* Nb6CoPt in Pm-3: mTASK density of states N(E) averaged over approximately E_F ± 0.2 eV 0.651 states/eV per atom, spin polarization P close to the Fermi level 6.44 %, highest spin moment of any atom 1.907 μB
* La3FeO6 in Cmc2_1: LAK calculated bandgap 2.88 eV
* 4H-gallium(II) selenide, uniaxial strain ε = -1.2% along [1-100]: HSE06+D3 mean lateral strain ε_lat 0.271 %
* Cu2HgGeSe3Te in Ama2: HSE06 calculated bandgap 0.28 eV
* Fe2In3 in P-3m1, biaxially strained by +2% in the (0001) plane, cell otherwise fixed: WC density of states N(E) averaged over approximately E_F ± 0.2 eV 0.425 states/eV per atom, spin polarization P close to the Fermi level -40.79 %, highest spin moment of any atom 2.386 μB, strain energy E_s 9.799 meV/atom, mean in-plane stress σ_∥ (positive = tensile) 4.049 GPa
* Sr2CaNAs in Imma: HSE06 (remark: doubtful: it includes the strain energy of another functional's geometry) ΔH_f -1.02 eV atom⁻¹
* MnGeF4 in R-3m: r2SCAN-L (remark: doubtful: it includes the strain energy of another functional's geometry) ΔH_f -2.22 eV atom⁻¹
* Sc4Hf2TlIn in P4/mmm, under biaxial strain of +1.5% in the (001) plane: LDA density of states N(E) averaged over approximately E_F ± 0.4 eV 1.058 states/eV per atom